At the transition-state theory on RPBE//r²SCAN+rVV10 level, the etch step (*O)3SiF + H2O(g) → (*O)2SiF(OH) + *OH (H2O breaking the Si-O back bond; biaxially strained by +4%) on SiO$_2$(101) surface in the α-cristobalite phase with a silanol number of 4.9 OH/nm² (single silanols) (1.76 nm² cell) (remark: r2SCAN+rVV10 missed its lab check on barriers; a higher saddle may lie on the way; the reference surface relaxed to a lower form) shows a log10 of the rate of passage through the TS in s⁻¹ per free site from the gas-phase reactant at 1 Torr and 25 °C of -21.6, a log10 of the rate of passage through the TS in s⁻¹ per free site from the gas-phase reactant at 1 Torr and 250 °C of -11.5, a log10 of the rate of passage through the TS in s⁻¹ per free site from the gas-phase reactant at 1 Torr and 600 °C of -5.9, a log10 of the rate constant in s⁻¹ for reaction from the adsorbed state at 25 °C of -16.6, a log10 of the rate constant in s⁻¹ for reaction from the adsorbed state at 250 °C of -4.1 and a log10 of the rate constant in s⁻¹ for reaction from the adsorbed state at 600 °C of 2.5.

According to transition-state theory on r²SCAN+rVV10, the etch step (*Ge)2(*GeH)Ge(OH) + H2O(g) → (*Ge)(*GeH)Ge(OH)2 + *GeH (H2O breaking the Ge-Ge back bond) on Ge(100)-(2×1), with one OH and one H on each dimer, and every OH on the same side of the row (at the Ge that starts bonded to O at 1.80, Ge at 2.44, Ge at 2.45 and Ge at 2.52 Å, whose 2.45 Å bond breaks, 1.28 nm² cell) (remark: this method missed its lab check on barriers) has a log10 of the rate of passage through the TS in s⁻¹ per free site from the gas-phase reactant at 1 Torr and 250 °C of -5.9, a log10 of the rate of passage through the TS in s⁻¹ per free site from the gas-phase reactant at 1 Torr and 600 °C of -2.5, a log10 of the rate constant in s⁻¹ for reaction from the adsorbed state at 25 °C of -12.8, a log10 of the rate constant in s⁻¹ for reaction from the adsorbed state at 250 °C of -2.1 and a log10 of the rate constant in s⁻¹ for reaction from the adsorbed state at 600 °C of 3.7.